Computed values

Formula  Case  Method  Remark  Result
porous OSG (SiCOH) network of composition Si$_{27}$C$_{18}$O$_{45}$H$_{54}$ with three Si atoms for every two methyl groups  reaction Si-O + CH3OH → Si-OCH3 + H-O of one molecule with one Si-O bond, averaged over 3 representative bonds  r2SCAN on r2SCAN+rVV10 geometries  barely checked against measurements; the glass is a bond-switching model; probably about 0.2 eV too low, to judge by coupled cluster on molecules  E$_{TS}$ (vs. free gas + empty glass) 1.60 eV; barrier height from the molecule's lowest-energy configuration adjacent to the bond 1.82 eV
hydroxylated α-Al$_2$O$_3$ (0001) with terminal and bridging OH densities of 5.1 and 5.1 nm⁻² respectively  reaction O-H* + ZrCl4 → O-ZrCl3* + HCl (first ligand exchange), cell area 1.37 nm²  rev-vdW-DF2//r2SCAN+rVV10  r2SCAN+rVV10 missed its lab check on barriers  energy of the transition state with respect to the infinitely separated reactants -0.57 eV; reverse barrier height measured from the adsorbed product state 0.23 eV
β-Si$_3$N$_4$(0001) surface terminated with 6.0 F and 6.0 NH per nm²  etch step (*N)SiF3 + Cl(g) → *N• + SiClF3(g) (Cl• breaking the last Si-N back bond, from the Si side; once the site has reacted with 2 HF), 1.50 nm² supercell  rev-vdW-DF2//r2SCAN+rVV10  r2SCAN+rVV10 missed its lab check on barriers; semilocal DFT tends to lower or remove radicals' barriers; without the halogen atom's spin-orbit coupling  E$_{TS}$ relative to the separated reactants -0.11 eV
amorphous AlOF  ligand transfer F* + HCOOH → HCOO* + HF, which hands HCOO to a top Al atom (originally bonded to 4 F and 2 O), 1.39 nm² cell  r2SCAN+rVV10  this method missed its lab check on barriers; a higher saddle may lie on the way; one site of one small amorphous model; the barrier may be largely the molecule's release from another site; the starting site has a lower form  E$_{TS}$ relative to the separated reactants 0.27 eV; E$_a$,rev (from an intermediate) 0.68 eV
amorphous phase of GeSe  reaction Ge-Se + CH3OH → Ge-OCH3 + H-Se of one molecule with one Ge-Se bond, for one 2.36 Å Ge–Se bond chosen for its low-energy transition state, attacked Ge coordinated by 4 Se, leaving Se by 2 Ge, Ge–Se–Ge angle 97°  r2SCAN on r2SCAN+rVV10 geometries  barely checked against measurements; a learned potential made the glass; probably about 0.2 eV too low, to judge by coupled cluster on molecules; a higher saddle may lie on the way  E$_{TS}$ (vs. free gas + empty glass) 0.90 eV; barrier height from the molecule's lowest-energy configuration adjacent to the bond 1.29 eV
borophosphosilicate glass with three B and two P to 14 Si (modelled as Si28B6P4O75)  reaction Si-O + H2S → Si-SH + H-O of one molecule with one Si-O bond, at one 1.66 Å bond picked for a low transition state, with the attacked Si bonded to 4 O, and the leaving O to 1 P and 1 Si at an angle of 123° to the bond  PBE0-D3(BJ) on r2SCAN+rVV10 geometries  barely checked against measurements; the glass is a bond-switching model; other bonds change too; probably about 0.2 eV too low, to judge by coupled cluster on molecules; includes a lasting rearrangement of the glass  E$_{TS}$ (vs. free gas + empty glass) 0.99 eV
amorphous ZnSnO3  reaction Sn-O + NH3 → Sn-NH2 + H-O of one molecule with one Sn-O bond, at one 2.04 Å bond picked as typical, with the attacked Sn bonded to 6 O, and the leaving O to 2 Sn and 1 Zn at angles of 127° and 128° to the bond  rev-vdW-DF2 on r2SCAN+rVV10 geometries  barely checked against measurements; a learned potential made the glass; other bonds change too; probably about 0.2 eV too low, to judge by coupled cluster on molecules; the search is unsure in glasses with a metal; includes a lasting rearrangement of the glass; a higher saddle may lie on the way  E$_{TS}$ (vs. free gas + empty glass) 2.64 eV
low-k organosilicate glass (SiCOH) with a 1:1 CH3:Si ratio (Si$_{22}$C$_{22}$O$_{33}$H$_{66}$ supercell)  reaction Si-CH3 + HBr → Si-Br + CH4 of one molecule with one Si-CH3 bond, one bond chosen as typical, d = 1.84 Å, attacked Si: O 1.62/1.63/1.63 Å, C 1.84 Å, leaving C: 3 H + 1 Si, at 111/111/111° to the bond  r2SCAN on r2SCAN+rVV10 geometries  barely checked against measurements; the glass is a bond-switching model; probably about 0.2 eV too low, to judge by coupled cluster on molecules  E$_{TS}$ (vs. free gas + empty glass) 1.80 eV; barrier height from the molecule's lowest-energy configuration adjacent to the bond 1.62 eV
hydrogenated amorphous silicon, with 10% H (modelled as H12Si108)  reaction Si-Si + HBr → Si-Br + H-Si of one molecule with one Si-Si bond, at one 2.29 Å bond picked as typical, with the attacked Si bonded to 1 H and 3 Si, and the leaving Si to 4 Si at angles of 103°, 113° and 123° to the bond  rev-vdW-DF2 on r2SCAN+rVV10 geometries  barely checked against measurements; a learned potential made the glass; some cells of the glass have a lower form; probably about 0.2 eV too low, to judge by coupled cluster on molecules; the attacked bond doesn't fully break  E$_{TS}$ (vs. free gas + empty glass) 1.01 eV
amorphous SiOCN with 11 at.% H (Si$_{40}$O$_{40}$N$_{18}$C$_{10}$H$_{14}$ model)  reaction Si-O + HCl → Si-Cl + H-O of one molecule with one Si-O bond, single site chosen for a low-energy transition state: bond length 1.62 Å, Si under attack with 3 O and 1 N neighbors, departing O with 2 Si neighbors and a bond angle of 111°  rev-vdW-DF2 on r2SCAN+rVV10 geometries  barely checked against measurements; the glass is a bond-switching model; probably about 0.2 eV too low, to judge by coupled cluster on molecules; the attacked bond doesn't fully break  E$_{TS}$ (vs. free gas + empty glass) 0.58 eV; barrier height from the molecule's lowest-energy configuration adjacent to the bond 0.92 eV
amorphous Zr2Al2O7  reaction Zr-O + NH3 → Zr-NH2 + H-O of one molecule with one Zr-O bond, at one 2.17 Å bond picked as typical, with the attacked Zr bonded to 7 O, and the leaving O to 1 Al and 2 Zr at angles of 97° and 107° to the bond  r2SCAN+rVV10  barely checked against measurements; a learned potential made the glass; other bonds change too; probably about 0.2 eV too low, to judge by coupled cluster on molecules; the search is unsure in glasses with a metal; the attacked bond doesn't fully break  E$_{TS}$ (vs. free gas + empty glass) 3.51 eV
non-crystalline SiO$_2$ of normal mass density from a bond-switching simulation  reaction Si-O + HCl → Si-Cl + H-O of one molecule with one Si-O bond, for one 1.62 Å Si–O bond chosen for its low-energy transition state, attacked Si coordinated by 4 O, leaving O by 2 Si, Si–O–Si angle 122°  r2SCAN on r2SCAN+rVV10 geometries  barely checked against measurements; the glass is a bond-switching model; probably about 0.2 eV too low, to judge by coupled cluster on molecules; the attacked bond doesn't fully break  E$_{TS}$ (vs. free gas + empty glass) 0.77 eV; barrier height from the molecule's lowest-energy configuration adjacent to the bond 0.60 eV
amorphous phase of Nb$_2$O$_5$  reaction Nb-O + CH3OH → Nb-OCH3 + H-O of one molecule with one Nb-O bond, one bond chosen as representative, 1.83 Å long, coordination 5 O at the attacked Nb and 2 Nb at the leaving O, angle at that O 136°  r2SCAN on r2SCAN+rVV10 geometries  barely checked against measurements; a learned potential made the glass; other bonds change too; probably about 0.2 eV too low, to judge by coupled cluster on molecules; the search is unsure in glasses with a metal; the attacked bond doesn't fully break; includes a lasting rearrangement of the glass; the search may have missed a lower form  E$_{TS}$ (vs. free gas + empty glass) 1.06 eV
amorphous Si2N2O with 1.7 NH2, 3.4 OH and 3.4 NH per nm²  etch step (*N)(*O)2SiF + HCl(g) → (*N)(*O)SiClF + *OH (HCl breaking the Si-O back bond), at the Si that starts bonded to F at 1.59, O at 1.62, O at 1.62 and N at 1.70 Å, whose 1.62 Å bond breaks, 1.18 nm² cell  RPBE//r2SCAN+rVV10  r2SCAN+rVV10 missed its lab check on barriers; its edge-sharing tetrahedra may be unusually reactive; one patch of a glass that a learned potential made; one site of one small amorphous model; the surface is metastable, as it has a lower form  E$_{TS}$ (relative to separated reactants) 1.27 eV; E$_a$,rev 0.64 eV
amorphous SiCN:H dielectric whose H atomic fraction is 21% (represented by Si$_{46}$N$_{32}$C$_{26}$H$_{28}$)  reaction Si-H + H2 → Si-H + H2 of one molecule with one Si-H bond, at a representative 1.49 Å Si–H bond, with the attacked Si coordinated by 1 H, 1 N and 2 C, and the leaving H by 1 Si  rev-vdW-DF2 on r2SCAN+rVV10 geometries  barely checked against measurements; the glass is a bond-switching model; other bonds change too; this glass's gap and easiest reactions may be those of defects; probably about 0.2 eV too low, to judge by coupled cluster on molecules  E$_{TS}$ (vs. free gas + empty glass) 2.53 eV; barrier height from the molecule's lowest-energy configuration adjacent to the bond 2.36 eV
P-doped silica glass (PSG, atomic P/Si = 1/8, Si$_{32}$P$_4$O$_{74}$ supercell)  reaction P=O + H2 → P(H)-OH of one molecule with one P=O bond, at a representative 1.45 Å P=O bond, attack at the P of the PO₄ unit with bonds of 1.45, 1.57, 1.57 and 1.58 Å, double-bond O linked to 1 P  r2SCAN on r2SCAN+rVV10 geometries  barely checked against measurements; the glass is a bond-switching model; probably about 0.2 eV too low, to judge by coupled cluster on molecules  E$_{TS}$ (vs. free gas + empty glass) 2.32 eV; barrier height from the molecule's lowest-energy configuration adjacent to the bond 2.36 eV
amorphous phase of TiSi$_2$O$_6$  reaction Si-O + H2O → Si-OH + H-O of one molecule with one Si-O bond, averaged over 3 representative bonds  PBE0-D3(BJ) on r2SCAN+rVV10 geometries  barely checked against measurements; a learned potential made the glass; probably about 0.2 eV too low, to judge by coupled cluster on molecules; the search is unsure in glasses with a metal; at some sites the attacked bond doesn't fully break; at some sites a higher saddle may lie on the way  E$_{TS}$ (vs. free gas + empty glass) 1.20 eV
amorphous phase of GeSe$_2$  reaction Ge-Se + H2O → Ge-OH + H-Se of one molecule with one Ge-Se bond, for one 2.34 Å Ge–Se bond chosen for its low-energy transition state, attacked Ge coordinated by 4 Se, leaving Se by 2 Ge, Ge–Se–Ge angle 103°  rev-vdW-DF2 on r2SCAN+rVV10 geometries  barely checked against measurements; a learned potential made the glass; probably about 0.2 eV too low, to judge by coupled cluster on molecules; the highest of 2 saddles  E$_{TS}$ (vs. free gas + empty glass) 0.35 eV; barrier height from the molecule's lowest-energy configuration adjacent to the bond 0.34 eV
amorphous phase of As$_2$Se$_3$  reaction As-As + HCl → As-Cl + H-As of one molecule with one As-As bond, averaged over 3 representative bonds  r2SCAN on r2SCAN+rVV10 geometries  barely checked against measurements; a learned potential made the glass; probably about 0.2 eV too low, to judge by coupled cluster on molecules; many such bonds gave no path; at some sites the attacked bond doesn't fully break  E$_{TS}$ (vs. free gas + empty glass) 1.52 eV; barrier height from the molecule's lowest-energy configuration adjacent to the bond 1.33 eV
hydroxylated monoclinic HfO2(-111), with 2.3 terminal OH and 2.3 bridging OH per nm²  reaction O-H* + WCl5 → O-WCl4* + HCl (first ligand exchange), 1.31 nm² cell  RPBE//r2SCAN+rVV10  r2SCAN+rVV10 missed its lab check on barriers; a higher saddle may lie on the way  TS energy vs. separated reactants 0.27 eV; reverse reaction barrier relative to the adsorbed product state 1.01 eV
SiCO glass without hydrogen (carbon content 9 at.%, represented by Si$_{42}$C$_{10}$O$_{64}$)  reaction Si-C + HBr → Si-Br + H-C of one molecule with one Si-C bond, for a single site chosen for its low-energy transition state, bond length 1.97 Å, the Si under attack bound to 2 O and 2 C and the departing C to 4 Si, Si–C–Si angles to the bond 84°, 104° and 129°  rev-vdW-DF2 on r2SCAN+rVV10 geometries  barely checked against measurements; the glass is a bond-switching model; probably about 0.2 eV too low, to judge by coupled cluster on molecules  E$_{TS}$ (vs. free gas + empty glass) 1.18 eV; barrier height from the molecule's lowest-energy configuration adjacent to the bond 1.38 eV
amorphous phase of SnO$_2$  reaction Sn-O + H2O → Sn-OH + H-O of one molecule with one Sn-O bond, one bond chosen as representative, 2.04 Å long, coordination 7 O at the attacked Sn and 3 Sn at the leaving O, angles to the bond at that O 109° and 133°  rev-vdW-DF2 on r2SCAN+rVV10 geometries  barely checked against measurements; a learned potential made the glass; probably about 0.2 eV too low, to judge by coupled cluster on molecules; the search is unsure in glasses with a metal  E$_{TS}$ (vs. free gas + empty glass) 2.35 eV
amorphous SiBCN with 8% H (modelled as Si28B24N54C8H10)  reaction Si-C + CH3OH → Si-OCH3 + H-C of one molecule with one Si-C bond, at one 1.93 Å bond picked for a low transition state, with the attacked Si bonded to 3 N and 1 C, and the leaving C to 2 B and 2 Si at angles of 95°, 112° and 129° to the bond  r2SCAN on r2SCAN+rVV10 geometries  barely checked against measurements; the glass is a bond-switching model; this glass's gap and easiest reactions may be those of defects; probably about 0.2 eV too low, to judge by coupled cluster on molecules  E$_{TS}$ (vs. free gas + empty glass) 1.26 eV; barrier height from the molecule's lowest-energy configuration adjacent to the bond 1.19 eV
amorphous phase of HfSiO$_4$  reaction Si-O + HCl → Si-Cl + H-O of one molecule with one Si-O bond, averaged over 2 representative bonds  rev-vdW-DF2 on r2SCAN+rVV10 geometries  barely checked against measurements; a learned potential made the glass; probably about 0.2 eV too low, to judge by coupled cluster on molecules; the search is unsure in glasses with a metal; many such bonds gave no path; the molecule may have easier ways to react; at some sites the attacked bond doesn't fully break  E$_{TS}$ (vs. free gas + empty glass) 2.27 eV